{"compound": "LaZnO2", "space_group": "Pmm2", "method": "r²SCAN", "formation energy per atom [eV/atom]": -2.6}
{"compound": "Y2Ti3B2", "space_group": "Pmmn", "method": "r²SCAN", "formation energy per atom [eV/atom]": -0.4}
{"compound": "VMnIn2", "space_group": "P4/mmm", "method": "r²SCAN", "formation energy per atom [eV/atom]": 0.0}
{"compound": "Cr2Ru3Al", "space_group": "P-3m1", "method": "PBEsol", "formation energy per atom [eV/atom]": -0.1}
{"compound": "NiSbP", "space_group": "Cc", "method": "r²SCAN", "formation energy per atom [eV/atom]": -0.2}
{"compound": "Ti2GeWN6", "space_group": "P2_1/m", "method": "r²SCAN", "formation energy per atom [eV/atom]": -1.0}
{"compound": "HgNiSe2", "space_group": "P6_3/m", "method": "r2SCAN+rVV10", "formation energy per atom [eV/atom]": -0.1}
{"compound": "Ca2La2Cu3O8", "space_group": "I4/mmm", "method": "r2SCAN+U", "formation energy per atom [eV/atom]": -2.5}
{"compound": "Nb6Si", "space_group": "P6_3/mmc", "method": "r²SCAN", "formation energy per atom [eV/atom]": -0.1}
{"compound": "RuIrSe4", "space_group": "P2/m", "method": "r2SCAN+rVV10", "formation energy per atom [eV/atom]": -0.4}
{"compound": "CuSnP", "space_group": "P4/nmm", "method": "r2SCAN+rVV10", "formation energy per atom [eV/atom]": 0.1}
{"compound": "NiTeO3", "space_group": "R-3", "method": "r2SCAN+rVV10", "formation energy per atom [eV/atom]": -1.2}
{"compound": "Al2TiS4", "space_group": "P-4m2", "method": "HSE06+D3", "formation energy per atom [eV/atom]": -1.3}
{"compound": "Ru2WO6", "space_group": "P-421m", "system": "no spin", "method": "r²SCAN", "formation energy per atom [eV/atom]": -1.6}
{"compound": "Sr2YGaO5", "space_group": "Cc", "method": "r2SCAN+U", "formation energy per atom [eV/atom]": -3.1}
{"compound": "Ti6Cr6SnGe5", "space_group": "P-62m", "method": "r²SCAN", "formation energy per atom [eV/atom]": -0.4}
{"compound": "MnTiTe2", "space_group": "P6_3/mmc", "method": "r2SCAN+rVV10", "formation energy per atom [eV/atom]": -0.6}
{"compound": "TiGe3", "space_group": "Cmcm", "method": "r²SCAN", "formation energy per atom [eV/atom]": -0.2}
{"compound": "RuSbS", "space_group": "P21/c", "method": "r2SCAN+rVV10", "formation energy per atom [eV/atom]": -0.6}
{"compound": "Ni2Sb2Se5", "space_group": "Cmc2_1", "method": "r2SCAN+rVV10", "formation energy per atom [eV/atom]": -0.3}
{"compound": "Mg5SiP2", "space_group": "P6_3/mmc", "method": "r2SCAN+rVV10", "formation energy per atom [eV/atom]": -0.4}
{"compound": "BiAlSe2F4", "space_group": "P1", "method": "r2SCAN+rVV10", "formation energy per atom [eV/atom]": -2.4}
{"compound": "SrGa2Sn3", "space_group": "Cmcm", "method": "r²SCAN", "formation energy per atom [eV/atom]": -0.3}
{"compound": "Pt2GaSe5F", "space_group": "Cm", "method": "r2SCAN+rVV10", "formation energy per atom [eV/atom]": -0.8}